Simulation summary

Task: estimate the RPBE ΔSCF on r2SCAN+rVV10 geometries result for a surface Ti atom (bonded to 5 N, and to N of the adsorbate; level with the adsorbate-free surface's top heavy atom; one of 2 alike) beside the adsorbed product of the step HfCp(NMe2)3 → Hf(C5H5)(NMe2)2* + NMe2* on TiN(100) (clean surface) (surface concentration Γ = 0.86 nm⁻²) (remark: its lab check passed, but had no case like this; the program warned about the relaxation's electronic state; its calibration, in a metal, may not carry over; the product may have lower forms).
Answer: Ti 2p3/2 core-level binding energy relative to EF (calibrated against one experimental peak) 454.73 eV